clean (0001) surface of cobalt, surface Co atom (bonded to 9 Co, and to Cl of the adsorbate; 0.1 Å above the adsorbate-free surface's top heavy atom; one of 5 alike) beside reacted SiCl4 (split into Cl2Si (on Co) and 2 × Cl (on Co)), coverage 1.19 × 10¹⁴ cm⁻² by r2SCAN on r2SCAN+rVV10 geometries (remark: other products may be lower) → initial-state Bader charge of Co (no core hole) 0.13 e, final-state Bader charge of Co, including the core-hole charge 0.01 e, spin magnetic moment localised on the cobalt site in the ground state (GS) 1.84 μ_B, Co local spin moment in the core-ionized state 0.51 μ_B, spread of the Co 2p3/2 initial-state shifts across like atoms (highest minus lowest) 0.09 eV
CoSi2(111) without adsorbates, its outer trilayer consisting of one Co plane between two Si planes, surface Co atom (bonded to 7 Si, and to Cl of the adsorbate; 0.5 Å below the adsorbate-free surface's top heavy atom) beside reacted Si2Cl6 (split into Cl5Si2 (on Co) and Cl (on Co and Si)), coverage 0.91 × 10¹⁴ cm⁻² by r2SCAN on r2SCAN+rVV10 geometries (remark: other products may be lower) → initial-state Bader charge of Co (no core hole) -0.77 e, final-state Bader charge of Co, including the core-hole charge -0.53 e